First-principles data

r²SCAN run on UNiSrSe3 (space group Cmcm) finished: n(Ni 3d) per atom summed over filled states = 8.9, centroid of the occupied Ni 3d PDOS (E_VBM = 0) = -1.32 eV, n(U 6d) per atom summed over filled states = 2.5, n(U 5f) per atom summed over filled states = 3.0, centroid of the occupied U 5f PDOS (E_VBM = 0) = -0.82 eV, n(Se 4p) per atom summed over filled states = 4.7
r²SCAN run on Zn4Ni15Fe (space group P4/mmm) finished: Fermi-level density of states = 0.62 per eV per atom